Simulation summary

r2SCAN gives Ca2MnO3 (Fddd) a calculated density of 3.98 g/cc, a decomposition energy ΔEd (compound minus competing phases) of 39 meV/atom and a cohesive energy of 5.39 eV/atom.